Calculated properties

With PBE+D3(BJ), we obtain for W₂S₃Se [P6̄m2, #187] (ordered, space group P6̄m2, 20% unlike pairs) an energy relative to the P-3m1 order with 20% unlike pairs of -0.003 meV/atom.
Calculations on W₂SSe₃ [P6̄m2, #187] with rev-vdW-DF2 yield an energy relative to the P-3m1 order with 20% unlike pairs of 1.383 meV/atom.